Computed values

Calculations on K2H4SnS2O10 (P-1, #2) with r2SCAN yield an electron effective mass of 2.10 m_e.
Calculations on calcite-type iron(III) borate (R-3c, #167) (uniaxial strain ∥ [0001]: -1%) with r2SCAN yield a hole mass (harmonic mean over directions) of 1.048 m_e, a largest spin moment on one atom of 4.107 μB, an energy relative to the unstrained cell of 0.582 meV/atom and a uniaxial stress, positive in tension of -2.111 GPa. As measured, unstrained FeBO3 (R-3c) has an ordered moment of 4.7 μB (for Fe, 77 K).